| crystal | system | theory | remark | quadrupole coupling C_Q of ⁶⁷Zn [MHz] |
|---|---|---|---|---|
| amorphous InGaZnO₄ with a low mass density of 5.24 g cm⁻³ | Zn atom (bonded to 4 O; 2.98 Å from the defect) at interstitial H (charge -1; as a hydroxyl; nearest metals Ga at 2.5 Å, Zn at 2.5 Å, In at 2.7 Å, Zn at 3.0 Å and In at 3.1 Å) | LAK on r²SCAN geometries | such values missed their lab check; a learned potential made the glass; it may ionize in a larger cell; metals trap two of the electrons, and in HSE06 such forms are almost never as stable as charge +1; includes a lasting rearrangement of the glass | -20.7 |